Calculated properties

Si$_{5}$CGe$_{4}$ (space group I$\bar{4}$m2), under an applied pressure of 3 GPa / r2SCAN meta-GGA / density of states within about 0.2 eV of the Fermi level: 0.031 states/eV per atom